Calculated properties

| Compound | Symmetry | Theory | Remark | Mean electronic relative permittivity | Long-wavelength refractive index (mean over directions) |
|---|---|---|---|---|---|
| CaLaAsS | R3m | GGA-PBEsol | doubtful | 10.26 | 3.203 |
| ordered Al₀.₅In₀.₅NbO₄ | P2, No. 3 | r²SCAN+D3(BJ)-ATM | - | 4.740 | 2.177 |